compound	case	functional	remark	EA [eV]
MoSSe	2D sheet, +1.5% uniaxial strain in its plane, at right angles to a shortest lattice vector, other dimensions held	r2SCAN+rVV10	doubtful	4.52